DFT results

Compound & Space group & System & Theory & Remark & Result \\
\hline
melt-quenched amorphous InGaZnO4 (quench rate 3 K/ps) & - & O atom (neighbours Zn at 1.91 Å (which has 4 O), Zn at 1.93 Å (4 O), In at 2.12 Å (5 O); H at 2.28 Å; 2.28 Å from the defect) at interstitial H (charge 0; as H on metal; nearest metals Zn at 1.7 Å, In at 2.4 Å, Ga at 2.5 Å, Ga at 2.6 Å and In at 3.0 Å) & LAK on r2SCAN geometries & a learned potential made the glass; this form is never the stable one in HSE06 & spin-up minus spin-down s-electron count in the atomic PAW sphere 0.006 electrons; n_p↑ − n_p↓ within the atomic PAW sphere 0.180 electrons \\
α-quartz silicon dioxide & - & C at the O position, net spin 1 μB at charge +1 and 2 μB at charge 0, in a metastable form at charge +1 & HSE06 & one charge is never the lowest (negative U); such values missed their lab check & emission bandwidth at 0 K for electron capture by a center of charge +1 0.67 eV \\
thermal ALD of Ru on Ru(0001) using RuH2(PF3)4 and CH3CH2OH & - & doses: 10 Pa for 2 s then 100 Pa for 10 s, with 5 s purges & a mean-field microkinetic model on RPBE//rev-vdW-DF2 (worse than guessing on published processes) & this model missed its lab check; no growth of Ru; that may be false, as this functional puts deposition too far uphill & net number of Ru atoms deposited per unit area per cycle at 100 °C 0.00 atoms/nm²; net number of Ru atoms deposited per unit area per cycle at 200 °C 0.00 atoms/nm²; net number of Ru atoms deposited per unit area per cycle at 300 °C 0.00 atoms/nm²; net number of Ru atoms deposited per unit area per cycle at 400 °C 0.00 atoms/nm² \\
monoclinic hafnium dioxide & - & C at the Hf position, charge -4, C relaxed off the site, like an interstitial beside a vacancy, no free-carrier scattering, 1e20 defects/cm³, averaged over directions & PBEsol (partly with r2SCAN force constants) + T-matrix and Boltzmann transport & the same calculation in r2SCAN missed its lab check on dopants that give free carriers; the defect's scattering is probably a little low; the host's anharmonic force constants fit less well than usual & phononic thermal conductivity k_ph at 200 K 11.2 W/(m·K); phononic thermal conductivity k_ph at 400 K 6.78 W/(m·K); phononic thermal conductivity k_ph at 600 K 5.05 W/(m·K) \\
diamond cubic elemental silicon & Fd-3m & H-Au pair (H_i–Au_Si), charge +1, spin 1/2, about C1 symmetry, nucleus: Au with 1 H at 1.73 Å and 4 Si at 2.36 to 2.60 Å, part of the defect, 2.49 Å from the atom with the most spin & DD-PBE0 on HSE06 geometries & - & atomic spin population (Voronoi partitioning) 0.138 electrons \\
decomposition of surface-bound SiCl2CH3 to surface-bound SiClCH3 and chlorine adatom on Mo(110) & - & - & optB88-vdW//rev-vdW-DF2 & not checked against measurements & ΔE_rxn (species adsorbed separately) -0.45 eV \\
ditantalum carbide & P-3m1 & hydrogen trapped by the tantalum vacancy, H next to 3 Ta & r2SCAN & rough, from a coarse k-mesh & defect relaxation volume -1.6 Å3 \\
H3O⁺-promoted hydrolysis of the Si–N bond of the Si3N4 model cluster SiF3-NH2 in water & - & 3 further explicit waters, etchant at 1 mol/L, associative path & DLPNO-CCSD(T)/CBS//B3LYP-D4 plus ωB97M-V/SMD solvation & this method missed its lab check; probably too high, as the hydronium must stay beside the bond; ωB97M-V's Si-N barriers are far below those from measured etch rates & Gibbs free energy of activation ΔG‡ at 25 °C for the greatest climb from the reactants or any previously reached minimum (whether or not on the path) 61.8 kJ mol⁻¹; log10 of the per-bond transition state theory rate in s⁻¹ at 25 °C in 1 M etchant 2.0 \\
clean (110) surface of RuAl & - & Cl atom (in Cl2Si; bonded to Si; one of 2 alike) of reacted SiHCl3 (split into Cl2Si (on Ru), H (on Ru) and Cl (on Al and Ru)), coverage 1.00 per nm² & r2SCAN+rVV10 & other products may be lower & chlorine–silicon bond length 2.10 Å; vertical position with respect to the top non-H surface atom prior to adsorption 3.3 Å \\
hydroxylated anatase TiO2(001), with 4.7 terminal OH per nm² & - & reaction O-H* + InMe3 → O-InMe2* + CH4 (first ligand exchange), 1.28 nm² cell & RPBE//r2SCAN+rVV10 & r2SCAN+rVV10 missed its lab check on barriers & energy barrier measured from the adsorbed state 0.40 eV; apparent barrier referenced to separated reactants 0.37 eV \\
a single Ir adatom on Cu(110) under 1.5% of biaxial tension & - & - & RPBE & the same calculation in r2SCAN+rVV10 missed its lab check on metal adatoms; the adatom is metastable, as it's lower once it enters or rearranges the surface & adatom adsorption energy, E_ads = E(slab+atom) − E(slab) − E(atom) -4.781 eV \\
aqueous-phase HF2⁻ attack cleaving the Ge–N linkage of the Ge(OH)3-NH2 cluster representing an oxidized germanium nitride surface & - & 3 further explicit waters, etchant at 1 mol/L, associative path & B3LYP-D4/C-PCM & this method missed its lab check & free energy difference at 25 °C between the two points that fix the ωB97M-V barrier (upper minus lower) 20.1 kJ mol⁻¹ \\
gaseous Cr(CO)2 & - & name: dicarbonylchromium & PBE0-D3(BJ)//ωB97X-D3(BJ) & not checked against measurements; lacks the spin-orbit correction & vertical EA 0.75 eV \\
Ge(100)-(2×1), with one OH and one H on each dimer, and every OH on the same side of the row & - & band of the C-C stretch of CH3 bonded to C (mixed with the N-C stretch of CH3 bonded to N; rock of CH3 bonded to C; the lower in wavenumber of 2 such; one mode per cell) at the reacting site after the step O-H* + Hf(NEtMe)4 → O-Hf(NEtMe)3* + HNEtMe, 1.3 nm² cell & PBEsol & not checked against measurements; the product may have lower forms & absolute IR intensity A per cell (E-field perpendicular to the surface) 7.8 km/mol \\
nucleophilic cleavage of the Si–O bond in SiH3-OH by aqueous F⁻ & - & 3 further explicit waters, etchant at 1 mol/L, associative path & r2SCAN-D4/SMD//B3LYP-D4 & this method missed its lab check; rough, as its top isn't a saddle & activation free energy at 25 °C (largest rise from the reactants or any earlier minimum) 77.3 kJ mol⁻¹; log10 of the per-bond transition state theory rate in s⁻¹ at 25 °C in 1 M etchant -0.8 \\